{"compound": "defect complex of an oxygen vacancy and an added fluorine atom near the a-HfO₂/a-In₃GaZn₂O₈ heterointerface", "system": "2.9 Å into the a-In₃GaZn₂O₈ from interface 1", "method": "HSE", "remark": "one site in one model; includes a wider rearrangement of the stack; a lower structure may be missing; not checked against measurements", "EB, positive when bound, relative to interstitial F 5.4 Å deep in amorphous In₃GaZn₂O₈, EF = E_VBM of amorphous In₃GaZn₂O₈ [eV]": -0.87, "Eb(F) referenced to F interstitial 5.4 Å inside a-In₃GaZn₂O₈, bound > 0, EF = midgap of a-In₃GaZn₂O₈ [eV]": 1.40, "EB, positive when bound, relative to interstitial F 5.4 Å deep in amorphous In₃GaZn₂O₈, EF = E_CBM of amorphous In₃GaZn₂O₈ [eV]": 1.92}